## RuIn2 [Fddd], at 3 GPa
MS2 results
calculated bandgap: 0.0 eV

## CaPbSe2 [P4/mmm]
vdW-DF-cx results
calculated bandgap: 0.8 eV

## HfPbS3Te [P3m1], using the HfSnS3Te cell parameters
r2SCAN+rVV10 results
calculated bandgap: 0.0 eV

## Er2BiTe [R-3m], using the Y2BiTe cell parameters
r²SCAN results
calculated bandgap: 0.0 eV